| compound | space group | method | wavenumber of the lowest-lying optical phonon at the Brillouin zone centre (negative if imaginary) [cm^-1] |
|---|---|---|---|
| WRuO4 | Cmmm | PET-MAD-S 1.6 (machine-learned potential) | 128.1 |